{"compound": "HfO2", "space_group": "Pca21", "system": "Ta on Hf's site, net spin 1 μB at charge 0 and 2 μB at charge -1", "method": "r2SCAN meta-GGA", "remark": "such barriers missed their lab check, and real ones can be far lower", "classical capture barrier from the configuration-coordinate curves (electron capture at charge 0) [eV]": 0.00, "Marcus capture barrier (electron capture at charge 0) [eV]": 0.00}